* AgF6GaPd [P4_2nm, no. 102]: r2SCAN shifted to the HSE06 gap ordinary-ray index of refraction at a wavelength of 589 nm 1.78, index of refraction for c-polarized light (589 nm) 1.83